hybrid DFT (HSE06) gives MgPb₄SSe₄ in I4/m, No. 87 ((001) in-plane biaxial strain of -0.5%) an average electron effective mass of 0.21 mₑ.
DFT (LDA) predicts that MgIn₂ZrN₄ in Pmm2, No. 25 has an average electron effective mass of 0.11 mₑ.
r2SCAN+D3(BJ) gives C6NH6Br3 in P21/m (remark: doubtful) an average electron effective mass of 2.37 mₑ.
r2SCAN+D3(BJ) predicts that C₆H₁₀Cl₄N₄Sn in P1̄, No. 2 (remark: doubtful) has an average electron effective mass of 3.26 mₑ.
DFT (r2SCAN) predicts that AlO in Imm2 (-3% biaxial strain in the (010) plane, other dimensions held) has an average electron effective mass of 0.64 mₑ.
DFT (r2SCAN) gives MgCd₂Zn₃Te₆ in Cm, No. 8 ((010) in-plane biaxial strain of -0.75%) an average electron effective mass of 0.12 mₑ.
PBEsol+D3 predicts that Rb2CdGeSe4 in I-4 has an average electron effective mass of 0.27 mₑ.
r2SCAN+D3(BJ) gives C₆H₂B₂Cl₂O₄ in P1̄, No. 2 (under an applied pressure of 2 GPa) an average electron effective mass of 1.54 mₑ.
optB88-vdW gives Na₄CdAs₂ in R3̄m, No. 166 (biaxially strained by +2.4% in the (0001) plane, cell otherwise fixed) (remark: doubtful: the differences between the cells may be largely numerical noise or rounding) an average electron effective mass of 0.14 mₑ.
DFT-PBEsol predicts that silver dicyanamide (AgC₂N₃) in Pnma, No. 62 (biaxially strained by +2.4% in the (100) plane, cell otherwise fixed) (remark: doubtful) has an average electron effective mass of 0.76 mₑ.
hybrid DFT (HSE06) gives rocksaline MgWN₂ ((0001) in-plane biaxial strain of +1%) (remark: doubtful: two programs disagree under PBEsol) an average electron effective mass of 0.40 mₑ.
optB88-vdW predicts that lead(II,IV) oxide (Pb₃O₄) in Pbam, No. 55 (biaxially strained by +1% in the (001) plane, cell otherwise fixed) has an average electron effective mass of 0.52 mₑ.
DFT-PBEsol gives Pb₂CuInO₃S in P4/nmm, No. 129 (remark: doubtful: the gap is so narrow that the bands may be inverted) an average electron effective mass of 0.35 mₑ.
SCAN gives In3AlP2Sb2 in Amm2 (remark: doubtful: the gap is so narrow that the bands may be inverted) an average electron effective mass of 0.04 mₑ.
optB88-vdW predicts that C₅H₈Se₃ in C2/c, No. 15 has an average electron effective mass of 2.23 mₑ.
DFT (r2SCAN) predicts that Os₂Sb₂TeS in P1̄, No. 2 (-3.6% uniaxial deformation along [010]) has an average electron effective mass of 0.52 mₑ.
DFT-PBEsol predicts that CsSnPBr₆ in P312, No. 149 has an average electron effective mass of 0.64 mₑ.
TASK predicts that MgBe₃Se₄ in P4̄3m, No. 215 ((001) in-plane biaxial strain of +1.5%) has an average electron effective mass of 0.41 mₑ.
DFT (r2SCAN) gives Ba2Ga2O5 in Imma an average electron effective mass of 0.24 mₑ.
r2SCAN+D3(BJ) predicts that HfZr₂S₅Te in P1, No. 1 (biaxially strained by +2% in the (001) plane, cell otherwise fixed) (remark: doubtful) has an average electron effective mass of 0.75 mₑ.
DFT-PBEsol predicts that Ba₂GeTe₃ in P3̄m1, No. 164 has an average electron effective mass of 0.23 mₑ.
mTASK gives Sn₂ZrPbO₆ in P4mm, No. 99 (under an applied pressure of 5 GPa) an average electron effective mass of 0.34 mₑ.
DFT (LDA) predicts that lithium orthovanadate (Li₃VO₄) in P2/c, No. 13 (-3% uniaxial deformation along [010]) has an average electron effective mass of 3.03 mₑ.
DFT (r2SCAN) gives Ge₄SeTe₃ in Pm, No. 6 (-1.6% uniaxial deformation along [100]) (remark: doubtful: the cells may differ in a second way, such as a distortion that only some of them made, so their differences needn't come from the stated change) an average electron effective mass of 0.15 mₑ.